Calculations on Li2TlI3 (P-4m2) (at 4 GPa) with DD-RSH-CAM+SOC yield a theoretical lowest direct bandgap of 4.307 eV.